Compound & Symmetry & Functional & Remark & E_form [eV per atom] \\
\hline
rhombohedral Ti2Pt3Zn2 & No. 166 & r²SCAN+SOC & - & -0.75 \\
tetragonal Nb5WMn4 & No. 123 & MACE-MPA-0 (machine-learned potential) & - & -0.11 \\
monoclinic CdZn3Se2Te2 & No. 8 & r²SCAN+D3(BJ) & - & -0.64 \\
Sn2Si3C4Ge & Imm2 & PBEsol & - & 0.35 \\
tetragonal InAl4Sb5 & No. 119 & r²SCAN & - & -0.26 \\
La2YRhPd2Sn3 & Amm2 & optB86b-vdW & doubtful: it includes the strain energy of another functional's geometry & -0.97 \\
orthorhombic La2YLuO4Te2 & No. 38 & LDA & - & -3.22 \\
monoclinic VSn2PtS8 & No. 8 & rVV10 & - & -0.56 \\
monoclinic Sr3Ca3Sn10 & No. 5 & r²SCAN & - & -0.58 \\
monoclinic TiBrCl & No. 8 & rev-vdW-DF2 & doubtful: it relaxed to a cell whose proportions differ from the given one's by over 8% & -1.57 \\
Sr2AlGeAs & P21/m & LAK & doubtful: it includes the strain energy of another functional's geometry & -0.73 \\
tetragonal Ti4MoWP4 & No. 83 & PBEsol & - & -1.02 \\
BaAu3In3 & Pmmn & PBEsol & - & -0.51 \\
trigonal WMo2O8 & No. 164 & LDA & - & -2.23 \\
Ca6TaO8 & Fm-3m & HSE06 & - & -2.93 \\
monoclinic Sc8ZnCuSe2S4 & No. 12 & r²SCAN & - & -1.55 \\